Calculated properties

- CaAcBiTe (space group R3m, no. 160): r²SCAN+rVV10 shifted to the HSE06 gap long-wavelength refractive index 3.08, electronic contribution to the dielectric constant 9.51, 589 nm refractive index 3.56, long-wavelength birefringence 0.059, birefringence at 589 nm 0.006, threshold energy for direct absorption of 1 per micrometer 1.45 eV
- Ca3PbBr6Cl2 (space group C2/m): r²SCAN+rVV10 shifted to the HSE06 gap long-wavelength refractive index 1.88, electronic contribution to the dielectric constant 3.54, 589 nm refractive index 1.93, long-wavelength birefringence 0.040, birefringence at 589 nm 0.044, Abbe number 24